Cu₆MnLi [Fm3̄m] / r²SCAN / ρ: 7.66 g/cc / decomposition energy ΔE_d (compound minus competing phases): 32 meV/atom / cohesive energy: 3.53 eV/atom / Fermi-level density of states: 0.35 per eV per atom
Bi₂OF₄ [P2₁/m] / r2SCAN+rVV10 / ρ: 8.36 g/cc / decomposition energy ΔE_d (compound minus competing phases): 102 meV/atom / cohesive energy: 3.94 eV/atom
CrTaO4 [P2/m] / r2SCAN+U / ρ: 7.27 g/cc / decomposition energy ΔE_d (compound minus competing phases): 64 meV/atom
W₃TaLiSi₈N₁₆ [R3m] / r²SCAN / ρ: 6.28 g/cc / decomposition energy ΔE_d (compound minus competing phases): 54 meV/atom / cohesive energy: 6.20 eV/atom
Ni₆O₇ [P1̄] / r2SCAN+U / ρ: 6.22 g/cc / decomposition energy ΔE_d (compound minus competing phases): 56 meV/atom
BeNi₇ [Fm3̄m] / r²SCAN / ρ: 8.53 g/cc / decomposition energy ΔE_d (compound minus competing phases): 45 meV/atom / Fermi-level density of states: 0.97 per eV per atom
Au₂Pd₄Ag₄Po₄Te₇ [R3̄m] / r2SCAN+rVV10 / ρ: 9.69 g/cc / decomposition energy ΔE_d (compound minus competing phases): 79 meV/atom / cohesive energy: 3.25 eV/atom / Fermi-level density of states: 0.56 per eV per atom
Mg₂AcSi₂ [P4/mmm] / r²SCAN / ρ: 4.80 g/cc / cohesive energy: 3.74 eV/atom / Fermi-level density of states: 0.296 per eV per atom
In₂Cu₂Pd₅ [P4₂/mnm] / r²SCAN / ρ: 10.78 g/cc / decomposition energy ΔE_d (compound minus competing phases): 55 meV/atom / cohesive energy: 4.05 eV/atom / Fermi-level density of states: 0.34 per eV per atom
BaHg3Po4 [I-42m] / r2SCAN+rVV10 / ρ: 9.07 g/cc / decomposition energy ΔE_d (compound minus competing phases): 79 meV/atom / cohesive energy: 2.20 eV/atom / Fermi-level density of states: 0.26 per eV per atom
Be₂Pt [Fddd] / r²SCAN / ρ: 11.34 g/cc / cohesive energy: 5.07 eV/atom / Fermi-level density of states: 0.138 per eV per atom
Ca₂HBr₂F [P4̄m2] / r²SCAN / ρ: 3.52 g/cc / decomposition energy ΔE_d (compound minus competing phases): 7 meV/atom / cohesive energy: 4.08 eV/atom
NiMgPr₂O₆ [P6₃mc] / r²SCAN / ρ: 6.69 g/cc
Bi₄Ba₃O₁₂ [Pmm2] / r²SCAN / ρ: 7.67 g/cc / decomposition energy ΔE_d (compound minus competing phases): 27 meV/atom / cohesive energy: 4.33 eV/atom / Fermi-level density of states: 0.08 per eV per atom
InGa2P3 [Imm2] / r2SCAN+rVV10 / ρ: 4.42 g/cc / decomposition energy ΔE_d (compound minus competing phases): 15 meV/atom / cohesive energy: 3.67 eV/atom
LiCaN4 [P4/mmm] / r²SCAN / ρ: 2.45 g/cc / decomposition energy ΔE_d (compound minus competing phases): -1 meV/atom / cohesive energy: 4.27 eV/atom / Fermi-level density of states: 0.37 per eV per atom